First-principles data

Formula, Space group, Case, Functional, Result
ordered Ge0.125Si0.875, "Amm2, No. 38", "uniaxially strained by +1% along [001], zero transverse strain", Tersoff (force field), "energy relative to the unstrained cell 0.873 meV/atom; uniaxial stress, positive in tension 1.388 GPa"
GeZrO4, P-4m2, -, HSE03, calculated smallest direct gap 2.107 eV
InTaN2O, "C2/m, No. 12", at 3 GPa, DFT-PBEsol, lattice constant a 7.697 Å; lattice constant b 7.825 Å; lattice constant c 5.357 Å; density 9.460 g/cm³; mean distance to the nearest neighbour 2.049 Å; shortest distance from Ta to its first shell of neighbours 2.015 Å
Y3BiO4Se2, "Amm2, No. 38", -, DFT (LDA), electron effective mass 0.96 m_e
ZrZn3, "I4/mmm, No. 139", -, DFT-PBEsol, density of states within about 0.2 eV of the Fermi level 0.363 states/eV per atom
InSbSe3, -, "isolated sheet, using the BiSbSe3 cell parameters", PET-OMat-S+D3(BJ) (machine-learned potential), lowest optical phonon at the zone centre (negative if imaginary) 31.01 cm⁻¹
PtSe2, -, sheet, AM05, calculated band gap 1.44 eV
MnCu7Sb4, "Amm2, No. 38", "uniaxially strained by +2% along [001], zero transverse strain", DFT-PBE, "density of states within about 0.4 eV of the Fermi level 0.403 states/eV per atom; spin polarisation near the Fermi level -15.26 %; largest spin moment on one atom 3.219 μB; energy relative to the unstrained cell 2.687 meV/atom; uniaxial stress, positive in tension 2.725 GPa"